crystal; space group; case; functional; remark; result
Pt2Al3; P-3m1; free-standing 3.11 nm thick (0001) film, 30 atomic layers, both faces Al-terminated and cut 0.97 Å above the next Pt layer, 300 K, current along [11-20]; PBEsol + non-self-consistent spin-orbit coupling on rescaled r2SCAN geometries; not checked against measurements; "width-normalized ballistic conductance at ΔE_F = -0.2 eV 20.5 G₀/nm; width-normalized ballistic conductance at ΔE_F = -0.1 eV 19.8 G₀/nm; width-normalized ballistic conductance at ΔE_F = +0.1 eV 17.5 G₀/nm; width-normalized ballistic conductance at ΔE_F = +0.2 eV 16.7 G₀/nm"
amorphous In-Zn oxide (In:Zn = 1:1); -; "In atom (neighbours O at 2.13, 2.14, 2.19, 2.23 and 2.29 Å; H at 1.95 Å; nearest metal Zn at 3.12 Å; 1.94 Å from the defect) at an O vacancy holding two H (charge 0; as two H on metals; the missing O was bonded to 3 In; nearest metals In at 1.9 Å, In at 2.3 Å, In at 2.4 Å, Zn at 3.2 Å and Zn at 3.3 Å)"; HSE06 on r2SCAN geometries; "such values missed their lab check, which had only other elements; a learned potential made the glass; includes a lasting rearrangement of the glass"; "QCC C_Q for In-115 176 MHz; quadrupolar asymmetry 0.14"
tetragonal tungsten disilicide; I4/mmm; substrate-free layer, 1.14 nm thick, parallel to the (110) plane, 5 atomic planes, ordered array of 5.6 N adatoms per nm² on the upper surface; RPBE on rescaled r2SCAN geometries; this method missed its lab check on elements' work functions; work function Φ averaged over both faces 4.72 eV
*CH₃CH₂I → *C₂H₅ + *I on (CH₃)₃CN*-precovered Mo(110), 2.9 (CH₃)₃CN* nm⁻²; -; periodic surface cell of 1.75 square nanometres; harmonic transition-state theory on r2SCAN+rVV10//rev-vdW-DF2; "the same calculation in rev-vdW-DF2 missed its lab check on clean surfaces' barriers; any barrier to entering the layer is left out"; log10 of the reactive sticking coefficient at 300 °C, neglecting site blocking by the layer 0.0